With ωB97M-V/SMD//B3LYP-D4 with no outer waters, we obtain for [Fe(C5H7O2)(OH)(H2O)3]⁺(aq) (octahedral, sextet, ligand bound by 2 carbonyl O; ligand, in any protonation state: acetylacetonate) a HOMO eigenvalue of -9.149 eV, a LUMO energy (may be a diffuse state) of -1.157 eV, a continuum solvation energy of -286.8 kJ mol⁻¹ and an electric dipole moment μ (centre-of-mass origin) of 7.61 D.
Calculations on the reaction SiH2CH3* → CH3* + SiH2* on Ru(0001) with rev-vdW-DF2 (remark: the barrier may be far too high, as the path may not begin at the reactant's lowest pose) yield a stretched C-Si bond length in the TS geometry (bond breaking) of 2.28 Å, a ν_imag of the transition state (magnitude, slab frozen) of 195 cm^-1, a net charge on the adsorbate at the saddle point (Bader partitioning) of 0.22 e and a ΔZPE‡ (forward) of 0.00 eV.
With scalar-relativistic CCSD(T), we obtain for the Y + Nb system (two neutral atoms in free space) (ΔE = E_pair − ΣE_atom, lowest electronic state identified) (remark: not checked against measurements; less sure, as one determinant describes the pair poorly) an interatomic potential at 1.8 Å of 2.099 eV and an interatomic potential at 2.2 Å of -1.812 eV.
Calculations on Zn-Hf co-doped h-BN-like AlN (16.7% Zn, 16.7% Hf of cation sites), constrained to be planar (fully relaxed Al32Zn8Hf8N48 supercell, one special quasi-random structure) with DFT (PBEsol) (remark: not checked against measurements) yield a unit-cell dimension a of 3.393 Å and a lattice constant c of 4.331 Å.
With RPBE, we obtain for a single Pd adatom at an A step (with a square microfacet) of Pd(111) (remark: the same calculation in r2SCAN+rVV10 missed its lab check on barriers; the slab's magnetism may be an artefact) an upper-terrace diffusion barrier (hopping) of 0.108 eV, a diffusion barrier for hopping along the lower step edge of 0.401 eV, an activation energy for hopping down over the step edge, starting at the upper edge of 0.518 eV, a Schwoebel barrier for hopping over the step edge (descent saddle less terrace saddle) of 0.402 eV, a downhill exchange barrier at the step, from the upper edge of 0.421 eV and an Ehrlich–Schwoebel barrier for exchange (step-descent saddle energy minus terrace saddle energy) of 0.305 eV.
With r2SCAN+rVV10//rev-vdW-DF2, we obtain for the elementary step *ZnCl → *Zn + *Cl on Mo(110) (remark: the same calculation in rev-vdW-DF2 missed its lab check) an activation energy from the adsorbed reactant of 0.13 eV.
With ωB97X-D3(BJ), we obtain for gaseous YI3⁻ (doublet, anion of: yttrium triiodide) a zero-point energy of 0.041 eV.
With DFT (r2SCAN), we obtain for an O atom (bonded to 1 In, 1 Ga and 2 Zn; 2.98 Å from the defect) at interstitial H (charge -1; as H on metal; nearest metals Ga at 1.6 Å, Zn at 2.1 Å, Zn at 3.0 Å, In at 3.2 Å and Zn at 3.3 Å) in amorphous 1:1:2 indium-gallium-zinc oxide (remark: such values missed their lab check; a learned potential made the glass; usually not the lowest form at this charge; includes a lasting rearrangement of the glass) a ¹⁷O QCC (C_Q) of 2.41 MHz and an asymmetry parameter of the nuclear quadrupole interaction of 0.41.